Calculations on FeNiRhZn (space group F-43m) with DFT (r2SCAN) yield a Fe atomic magnetic moment μ(Fe) of 3.32 μ_B, a Ni atomic magnetic moment μ(Ni) of 0.79 μ_B and a Rh atomic magnetic moment μ(Rh) of 0.67 μ_B.
With r2SCAN+U, we obtain for K3CeCr2O8 (space group Cm) a Ce atomic magnetic moment μ(Ce) of 0.26 μ_B.
Calculations on Cr(SO4)2 (space group C2/m) with r2SCAN+U+rVV10 yield a Cr atomic magnetic moment μ(Cr) of 2.02 μ_B.
With r2SCAN+U, we obtain for Cs3UF6 (space group C2/m) a U atomic magnetic moment μ(U) of 2.48 μ_B.
With r2SCAN+rVV10, we obtain for Na2NpBr6 (space group P42/mnm) a Np atomic magnetic moment μ(Np) of 2.96 μ_B.
With DFT (r2SCAN), we obtain for Ba2LaRhO6 (space group Fm-3m) a Rh atomic magnetic moment μ(Rh) of 0.97 μ_B and an O atomic magnetic moment μ(O) of 0.12 μ_B.
Calculations on SrCa2MgRh (space group P4/mmm) with DFT (r2SCAN) yield a Sr atomic magnetic moment μ(Sr) of 0.13 μ_B and a Rh atomic magnetic moment μ(Rh) of 0.12 μ_B.
Calculations on Sr4PdGa (space group C2/c) with DFT (r2SCAN) yield a Ga atomic magnetic moment μ(Ga) of 0.04 μ_B.
Calculations on FeCoSi (space group P-62m) with DFT (r2SCAN) yield a Fe atomic magnetic moment μ(Fe) of 2.57 μ_B and a Co atomic magnetic moment μ(Co) of 0.76 μ_B.
With r2SCAN+U, we obtain for Sr3Mn2O5Cl2 (space group I4/mmm) a Mn atomic magnetic moment μ(Mn) of 3.43 μ_B.
Calculations on CsInUBr6 (space group P-31c) with r2SCAN+U yield a U atomic magnetic moment μ(U) of 1.98 μ_B.
With r2SCAN+rVV10, we obtain for C10H12Br4CuN2 (space group C2/c) a Cu atomic magnetic moment μ(Cu) of 0.51 μ_B.
With DFT (r2SCAN), we obtain for Na2MnTiS4 (space group P2/m) a Mn atomic magnetic moment μ(Mn) of 4.18 μ_B and a Ti atomic magnetic moment μ(Ti) of 0.34 μ_B.
Calculations on Li3Ce2PaS6 (space group C2/m) with DFT (r2SCAN) yield a Ce atomic magnetic moment μ(Ce) of 1.11 μ_B and a Pa atomic magnetic moment μ(Pa) of 1.07 μ_B.
Calculations on Ag2MnSbS4 (space group Pmn21) with DFT (r2SCAN) yield a Mn atomic magnetic moment μ(Mn) of 3.93 μ_B and a Sb atomic magnetic moment μ(Sb) of -0.05 μ_B.
Calculations on Fe3RhPd4 (space group Pmma) with DFT (r2SCAN) yield a Rh atomic magnetic moment μ(Rh) of 0.87 μ_B.
With r2SCAN+rVV10, we obtain for C9H6CoN6O2 (space group C2/m) a Co atomic magnetic moment μ(Co) of 2.51 μ_B and an O atomic magnetic moment μ(O) of 0.04 μ_B.
Calculations on KPuVBr6 (space group P-31c) with r2SCAN+U+rVV10 yield a Pu atomic magnetic moment μ(Pu) of 4.82 μ_B and a V atomic magnetic moment μ(V) of 2.59 μ_B.
With r2SCAN+U, we obtain for NaPuVF6 (space group P-31c) a Pu atomic magnetic moment μ(Pu) of 4.43 μ_B and a V atomic magnetic moment μ(V) of 2.26 μ_B.
Calculations on KCoFe(PO4)2 (space group P21/c) with r2SCAN+U yield a Co atomic magnetic moment μ(Co) of -2.60 μ_B and a Fe atomic magnetic moment μ(Fe) of 3.94 μ_B.
With DFT (r2SCAN), we obtain for EuPdP (space group P63/mmc) a Eu atomic magnetic moment μ(Eu) of 6.68 μ_B, a Pd atomic magnetic moment μ(Pd) of -0.06 μ_B and a P atomic magnetic moment μ(P) of -0.07 μ_B.
With r2SCAN+U, we obtain for CsK2PuF6 (space group R3) a Pu atomic magnetic moment μ(Pu) of 4.37 μ_B.
With r2SCAN+U, we obtain for Cs4K2CuSi2O8 (space group P42/mnm) a Cu atomic magnetic moment μ(Cu) of 0.62 μ_B.
Calculations on Ru2WGa (space group Fm-3m) with DFT (r2SCAN) yield a Ru atomic magnetic moment μ(Ru) of 0.25 μ_B and a W atomic magnetic moment μ(W) of 0.11 μ_B.
Calculations on CsK2YbCr2O8 (space group Cm) with r2SCAN+U yield an Yb atomic magnetic moment μ(Yb) of -0.72 μ_B.
Calculations on La2Co2Ge2N (space group C2/m) with DFT (r2SCAN) yield a Co atomic magnetic moment μ(Co) of 1.09 μ_B and a N atomic magnetic moment μ(N) of 0.16 μ_B.
With r2SCAN+rVV10, we obtain for Tl2Cr3Te6 (space group C2/m) a Tl atomic magnetic moment μ(Tl) of -0.04 μ_B.
Calculations on Tl2TcBrCl6 (space group P1) with r2SCAN+rVV10 yield a Tc atomic magnetic moment μ(Tc) of 1.88 μ_B and a Br atomic magnetic moment μ(Br) of -0.20 μ_B.
Calculations on Rb2U3NpO12 (space group C2/m) with r2SCAN+U yield a Np atomic magnetic moment μ(Np) of 1.69 μ_B.
With DFT (r2SCAN), we obtain for Y2Ni2Pt5Al (space group P4/mbm) a Ni atomic magnetic moment μ(Ni) of 0.23 μ_B.
Calculations on K2CeBiS4 (space group P2/m) with r2SCAN+rVV10 yield a Ce atomic magnetic moment μ(Ce) of 1.00 μ_B.
With r2SCAN+rVV10, we obtain for Tl3Mn2ScTe6 (space group C2/m) a Mn atomic magnetic moment μ(Mn) of 4.23 μ_B and a Sc atomic magnetic moment μ(Sc) of 0.05 μ_B.